When Ag3AsSe4 in Pmn2_1, #31 is calculated with r²SCAN+rVV10 shifted to the HSE06 gap, the long-wavelength index of refraction is 3.10, the clamped-ion dielectric permittivity ε(∞) is 9.62, the real part of the complex refractive index at 589 nm is 3.66, the Δn(λ → ∞) is 0.079, the birefringence Δn at 589 nm is 0.807 and the direct absorption edge (α = 1 μm⁻¹) is 1.05 eV.
When Li2CaRuF8 in Cmmm, #65 is calculated with r²SCAN shifted to the HSE06 gap, the long-wavelength index of refraction is 1.54, the clamped-ion dielectric permittivity ε(∞) is 2.38, the real part of the complex refractive index at 589 nm is 1.56, the Δn(λ → ∞) is 0.095, the birefringence Δn at 589 nm is 0.104 and the Abbe number (νd) is 45.
When C12H18MoS6 in P-1, #2 is calculated with r²SCAN+rVV10 shifted to the HSE06 gap, the long-wavelength index of refraction is 2.25, the clamped-ion dielectric permittivity ε(∞) is 5.08, the real part of the complex refractive index at 589 nm is 3.25, the Δn(λ → ∞) is 0.189, the birefringence Δn at 589 nm is 1.573 and the direct absorption edge (α = 1 μm⁻¹) is 1.74 eV.
When Cs4La3PuTe8 in R-3m, #166 is calculated with r²SCAN+rVV10 shifted to the HSE06 gap, the long-wavelength index of refraction is 2.33, the clamped-ion dielectric permittivity ε(∞) is 5.43, the real part of the complex refractive index at 589 nm is 2.55, the Δn(λ → ∞) is 0.123, the birefringence Δn at 589 nm is 0.258 and the direct absorption edge (α = 1 μm⁻¹) is 2.15 eV.
We ran r²SCAN+rVV10 shifted to the HSE06 gap on CsCuPS3 in P2_1/c, #14 and found that its long-wavelength index of refraction is 2.18, its clamped-ion dielectric permittivity ε(∞) is 4.74, its real part of the complex refractive index at 589 nm is 2.27, its Δn(λ → ∞) is 0.214, its birefringence Δn at 589 nm is 0.250 and its Abbe number (νd) is 18.
We ran r²SCAN shifted to the HSE06 gap on RbNa2CuO2 in I4mm, #107 and found that its long-wavelength index of refraction is 1.76, its clamped-ion dielectric permittivity ε(∞) is 3.09, its real part of the complex refractive index at 589 nm is 1.81, its Δn(λ → ∞) is 0.040, its birefringence Δn at 589 nm is 0.042 and its Abbe number (νd) is 22.
When RbKHF in R3m, #160 is calculated with r²SCAN shifted to the HSE06 gap, the long-wavelength index of refraction is 1.51, the clamped-ion dielectric permittivity ε(∞) is 2.28, the real part of the complex refractive index at 589 nm is 1.53, the Δn(λ → ∞) is 0.000, the birefringence Δn at 589 nm is 0.000 and the Abbe number (νd) is 31.
When C17H13N3O2S in P-1, #2 is calculated with r²SCAN+rVV10 shifted to the HSE06 gap, the long-wavelength index of refraction is 1.85, the clamped-ion dielectric permittivity ε(∞) is 3.43, the real part of the complex refractive index at 589 nm is 1.91, the Δn(λ → ∞) is 0.390, the birefringence Δn at 589 nm is 0.449 and the Abbe number (νd) is 18.